Calculated properties

According to DFT-r2SCAN, a magnesium substitutional on carbon in 4H-SiC (site 2a, first coordination shell 4 × Si, average site–Si distance 1.89 Å) has a distance from the Mg atom to its nearest neighbour, C (charge 0) of 2.09 Å and a displacement of the Mg atom from the lattice site (charge 0) of 1.36 Å.